MgZnTe2 (Pmn21) by r2SCAN+rVV10 and r2SCAN -> peak electromechanical coupling k² of the shear thickness mode 0.5 %, maximum e_31,f 0.12 C/m2, maximum thin-film energy harvesting figure of merit 0.19 GPa
sillenite Bi12GeO20, holes by HSE06 + SOC -> S (300 K, doping 1e+18 cm⁻³) 606 μV/K, S (300 K, doping 1e+19 cm⁻³) 408 μV/K, S (300 K, doping 1e+20 cm⁻³) 221 μV/K, S (300 K, doping 1e+21 cm⁻³) 77 μV/K
BaYAgO3 (No. 11), at 300 K by r²SCAN -> phonon thermal conductivity 3.2 W m⁻¹ K⁻¹, k_L (no isotope scattering) 3.2 W m⁻¹ K⁻¹, lattice thermal conductivity of a polycrystal with 100 nm grains 2.2 W m⁻¹ K⁻¹, lattice component of thermal diffusivity 1.6 mm²/s, C_V 1.93 MJ/(m³ K), heat-capacity-weighted anharmonic phonon linewidth as a percentage of frequency 2.8
LuY3O6 (C2) by r²SCAN (remark: signs depend on the cell's orientation) -> piezoelectric constant d14 0.1 pC/N, piezoelectric constant d16 0.3 pC/N, piezoelectric constant d21 0.0 pC/N, piezoelectric constant d22 0.0 pC/N, piezoelectric constant d23 0.2 pC/N, piezoelectric constant d25 0.0 pC/N
corundum-type Mg4Ta2O9 (No. 165) by r²SCAN -> dE_g/dT at room temperature -0.81 meV/K, zero-point renormalization of the band gap -710 meV, band gap renormalization at room temperature -824 meV, E_g(300 K) − E_g(0 K) -114 meV, average high-frequency dielectric constant ε_∞ 3.60
Pb7Br2F12 (No. 174) by r²SCAN (remark: has imaginary modes; without LO-TO splitting) -> maximum zone-center phonon frequency (no LO-TO splitting) 351 1/cm
Lu3RuO7 (Amm2) by r²SCAN -> lattice vibrational free energy at 50 K 61 meV per atom, lattice vibrational free energy at 100 K 59 meV per atom, lattice vibrational free energy at 200 K 48 meV per atom, lattice vibrational free energy at 298 K 30 meV per atom, lattice vibrational free energy at 600 K -65 meV per atom, lattice vibrational free energy at 1000 K -246 meV per atom
Sr2GaSbSe5 (No. 36), at 600 K by r2SCAN+rVV10 -> median MFP of heat-carrying phonons 5.5 nm, median group velocity of heat-carrying phonons 1.7 km s⁻¹, median τ of heat-carrying phonons 2.9 ps
KPt2S3 (No. 166), at 300 K by r²SCAN -> phonon thermal conductivity along the a axis 4.9 W m⁻¹ K⁻¹, lattice thermal conductivity κ_l in the b direction 4.9 W m⁻¹ K⁻¹, κ_L,c 0.66 W m⁻¹ K⁻¹
BaMg2Ga2N4 (Cm), at 300 K by r²SCAN -> 50% thermal conductivity accumulation frequency at 100 nm grain size 99 1/cm, 90% thermal conductivity accumulation frequency at 100 nm grain size 298 1/cm
CaMo6S8 (R-3) by r²SCAN -> λ 1.85, relative contribution of the three lowest phonon branches to λ 16 %, SC transition temperature (Tc) 24 K, superconducting Tc from anisotropic theory 24 K, McMillan T_c 21 K, superconducting transition temperature from the Allen–Dynes formula 24 K [observed: superconducting temperature = 8 K (Chevrel phase)]
ordered AgIn0.5Al0.5O2 (No. 164), n-type carriers by HSE06 + SOC -> S (900 K, doping 1e+18 cm⁻³) -520 μV/K, S (900 K, doping 1e+19 cm⁻³) -324 μV/K, S (900 K, doping 1e+20 cm⁻³) -143 μV/K